Simulation summary

[r2SCAN+SOC] Ti4C2SSe [P-6m2, hexagonal], point defect As_S, 1-in-4 replacement: density of states within about 0.4 eV of the Fermi energy = 0.303 states/eV per atom
[optB88-vdW] Ta2N [P-31m, trigonal]: density of states within about 0.4 eV of the Fermi energy = 0.379 states/eV per atom
[HSE06] La2AuAl7 [P4mm, tetragonal], point defect Ga_Al (site 2 of 5), 1-in-28 replacement: density of states within about 0.4 eV of the Fermi energy = 0.301 states/eV per atom
[r2SCAN] YSc2N [R-3m, rhombohedral], point defect Y_Sc[0], 36-atom host supercell: density of states within about 0.4 eV of the Fermi energy = 0.960 states/eV per atom
[v2-sregTM] WVS2Se2 [P1, triclinic], point defect Bi_S (site 4 of 4), 1-in-8 replacement (remark: doubtful: the cells may differ in a second way, such as a distortion that only some of them made, so their differences needn't come from the stated change): density of states within about 0.4 eV of the Fermi energy = 0.519 states/eV per atom
[SOGGA] Sr6AuN [C2/m, monoclinic], point defect Sr_i[0], 32-atom host supercell: density of states within about 0.4 eV of the Fermi energy = 0.812 states/eV per atom
[r2SCAN+SOC] K2BaTa3O9 [P-3m1, trigonal], point defect V_K[0], 30-atom host supercell: density of states within about 0.4 eV of the Fermi energy = 0.122 states/eV per atom
[r2SCAN+rVV10] 2Ha-TaSe2: density of states within about 0.4 eV of the Fermi energy = 0.625 states/eV per atom
[r2SCAN] CrRhPt14 [P4/mmm, tetragonal], point defect Zn_Pt (site 5 of 5), 1-in-28 replacement: density of states within about 0.4 eV of the Fermi energy = 1.169 states/eV per atom, spin polarisation of the electronic states near the Fermi level = 16.44 %, total spin moment per cell = 2.848 μB, maximum spin magnetic moment on a single atom = 3.114 μB
[r2SCAN] HfIn2 [P4/mmm, tetragonal], point defect Hg_In, 1-in-16 replacement: density of states within about 0.4 eV of the Fermi energy = 0.657 states/eV per atom
[rVV10] Ta2CrSe4Te2 [P3m1, trigonal], point defect In_Ta (site 1 of 2), 1-in-8 replacement: density of states within about 0.4 eV of the Fermi energy = 0.537 states/eV per atom, spin polarisation of the electronic states near the Fermi level = 16.94 %, total spin moment per cell = 7.48 μB, maximum spin magnetic moment on a single atom = 2.242 μB
[LDA] Hf3CuGa3 [C2/m, monoclinic], point defect Ta_Hf (9-fold site), doped with 16.7% tantalum: density of states within about 0.4 eV of the Fermi energy = 0.560 states/eV per atom
[MS0] A15 Mo3Pt [Pm-3n, cubic], point defect Fe_Mo, 1-in-24 replacement: density of states within about 0.4 eV of the Fermi energy = 0.957 states/eV per atom, spin polarisation of the electronic states near the Fermi level = -1.96 %, total spin moment per cell = 1.562 μB, maximum spin magnetic moment on a single atom = 2.311 μB
[HISS] Co7Al [Fm-3m], neutral B interstitial, 32-atom cell (remark: doubtful: the cells may be in different spin or electronic states, so their differences needn't come from the stated change): density of states within about 0.4 eV of the Fermi energy = 0.163 states/eV per atom, spin polarisation of the electronic states near the Fermi level = 36.35 %, total spin moment per cell = 48.16 μB, maximum spin magnetic moment on a single atom = 2.200 μB
[r2SCAN+rVV10] Ge3Sb2Se3Te3 [Cm], In substituting for Ge (site 2 of 3), 1 in 9: density of states within about 0.4 eV of the Fermi energy = 0.301 states/eV per atom
[r2SCAN] A15 Mo3Al [Pm-3n], Mg substituting for Al, 1 in 8: density of states within about 0.4 eV of the Fermi energy = 0.410 states/eV per atom
[vdW-DF2] CrFeNi14 [P4/mmm, tetragonal], point defect Au_Ni (site 1 of 5), 1-in-28 replacement: density of states within about 0.4 eV of the Fermi energy = 1.460 states/eV per atom, spin polarisation of the electronic states near the Fermi level = -21.78 %, total spin moment per cell = 19.86 μB, maximum spin magnetic moment on a single atom = 2.740 μB
[MS-B86bl] BaPdSiGe2 [I4mm], Sn substituting for Ge, 1 in 10: density of states within about 0.4 eV of the Fermi energy = 0.347 states/eV per atom
[PBEsol] CoCu3Al2 [C2/m]: density of states within about 0.4 eV of the Fermi energy = 0.579 states/eV per atom, spin polarisation of the electronic states near the Fermi level = -41.02 %, maximum spin magnetic moment on a single atom = 1.634 μB
[r2SCAN] CaRh6As4 [P-6m2, hexagonal], point defect V_Rh[0] (4-fold site), 33-atom host supercell: density of states within about 0.4 eV of the Fermi energy = 0.453 states/eV per atom
[r2SCAN] IrPtNi2Al4 [Cm, monoclinic]: density of states within about 0.4 eV of the Fermi energy = 0.417 states/eV per atom
[AM05] Ti2ZrMoC4 [R3m, rhombohedral], point defect Sc_Zr, 1-in-4 replacement: density of states within about 0.4 eV of the Fermi energy = 0.277 states/eV per atom
[r2SCAN+rVV10] 1T-NbS2 [P-3m1], Ni substituting for Nb, 1 in 9: density of states within about 0.4 eV of the Fermi energy = 0.488 states/eV per atom
[OFR2] MgPd14Sb [P4/mmm, tetragonal], point defect Pt_Pd (site 1 of 5), 1-in-28 replacement: density of states within about 0.4 eV of the Fermi energy = 1.180 states/eV per atom